Calculated properties

## H transfer to the surface (H2O* → OH* + H*) on the Si-terminated (112) slab of tetragonal WSi2 with a preadsorbed O layer of 14.5 atoms nm⁻², 1.24 nm² of surface per periodic cell
harmonic transition-state theory on r2SCAN+rVV10//rev-vdW-DF2 results
remark: the same calculation in rev-vdW-DF2 missed its lab check on clean surfaces' barriers; the surface itself rearranges; the layer rearranges into a lower form than its reference; the layer rearranges into a higher form than its reference, and a lower one may exist; the layer has a lower arrangement that the search missed; may include a further rebuilding of the surface; only an estimate, as no saddle converged
log10 of the backward rate constant in s⁻¹ (300 °C, per site at unit coverages): -8.4

## reaction Rh(acac)(cod)* + O* → Rh(cyclo[CCH2CH2CHCHCH2CH2CH])(acac)* + OH* on Rh(211), acac: acetylacetonate, cod: 1,5-cyclooctadiene
harmonic transition-state theory on RPBE//rev-vdW-DF2 results
remark: an adsorbate's ring lies on the surface, and has nearly left its metal
log10 of the backward rate constant in s⁻¹ (300 °C, per site at unit coverages): -1.5

## the reaction N2O* → N2* + O* on Ru(0001) precovered with 2.9 tmm per nm², 1.02 nm² cell, tmm: trimethylenemethane
harmonic transition-state theory on RPBE//rev-vdW-DF2 results
remark: the saddle has no imaginary mode on a rigid slab; the saddle is mainly another motion than the bond's breaking
log10 of the backward rate constant in s⁻¹ (300 °C, per site at unit coverages): -10.9
log10 of the reaction probability per collision from the gas (300 °C, if the layer doesn't block it): -8.8

## SiH2I2* → SiH2I* + I* over Si-terminated CoSi2(111) in the presence of 6.3 CH2CHCH2 per nm², 1.12 nm² of surface per periodic cell
harmonic transition-state theory on r2SCAN+rVV10//rev-vdW-DF2 results
remark: the same calculation in rev-vdW-DF2 missed its lab check on clean surfaces' barriers; the surface itself rearranges; the layer rearranges into a higher form than its reference, and a lower one may exist; the search may have missed a lower arrangement of the layer; a lower path may have been missed; no saddle, and the path may rise further
log10 of the backward rate constant in s⁻¹ (300 °C, per site at unit coverages): 9.7

## Si3H8* → SiH3SiHSiH3* + H* on CsCl-type RuSi(110), Ru/Si termination, 6.2 CO per nm² precoverage, 0.97 nm² of surface per periodic cell
harmonic transition-state theory on r2SCAN+rVV10//rev-vdW-DF2 results
remark: the same calculation in rev-vdW-DF2 missed its lab check on clean surfaces' barriers; an adsorbed state may be short-lived; the barrier may be too high, as the path starts above the reactants' lowest state
log10 of the backward rate constant in s⁻¹ (300 °C, per site at unit coverages): 3.4